Ba2ZrTiO6 [P4mm, #99], -3% biaxial strain in the (001) plane; B3LYP; theoretical min. direct gap: 4.536 eV